{"compound": "Pt4 Rh1 Ta5", "space_group": "P4/mmm", "system": "(101) surface plane, 8.3 Å slab", "method": "HSE06", "remark": "doubtful: it includes the strain energy of another functional's geometry", "γ_surf [J/m2]": 2.95}
{"compound": "Al4 Co1 Ni4 Ti1", "space_group": "Cm", "system": "(010) surface plane, 6.1 Å slab", "method": "HSE06", "calculated energy band gap [eV]": 0.00}
{"compound": "C3 Si2 W1", "space_group": "I4̄m2", "system": "(100) surface plane, 9.3 Å slab", "method": "r²SCAN", "mean nearest-neighbour distance [Å]": 1.870, "separation of the film's two opposite outermost atomic planes [Å]": 8.045, "closest atom–atom distance [Å]": 1.771}
{"compound": "Ca1 Cu6 Y2", "space_group": "P6/mmm", "system": "(101̄0) surface plane, 18.8 Å slab", "method": "AM05", "workfunction [eV]": 3.19}
{"compound": "Bi2 O6 Sr1", "space_group": "P3̄1m", "system": "Zn on the Bi site, substitution level 1/6", "method": "r²SCAN", "cell length a [Å]": 5.533, "c [Å]": 5.334, "average of the 6 shortest interatomic distances from the doping site [Å]": 2.007, "volume change per atom [%]": -2.471}
{"compound": "Bi1 In2 Ir1 O8", "space_group": "Cmmm", "system": "neutral O self-interstitial, 24-atom host supercell", "method": "PBEsol", "remark": "not the ground state; doubtful: the moment doesn't fit the electron count, so bands are partly filled on this k-mesh", "near-Fermi-level density of states (DOS, window half-width ≈ 0.4 eV) [states/eV per atom]": 0.345, "spin polarization near EF [%]": 6.95, "cell spin magnetic moment [μ_B]": 2.924, "maximum local spin moment [μ_B]": 0.593}
{"compound": "Hf1 S2 Se2 Zr1", "space_group": "C2/m", "system": "two-dimensional structure, thickness of 3 layers", "method": "HSE06+D3(BJ)", "electron affinity χ [eV]": 5.05}
{"compound": "Ba2MgAg3Zn4", "space_group": "P-4m2", "system": "neutral Ag interstitial, 30-atom cell", "method": "r²SCAN", "near-Fermi-level density of states (DOS, window half-width ≈ 0.4 eV) [states/eV per atom]": 0.519}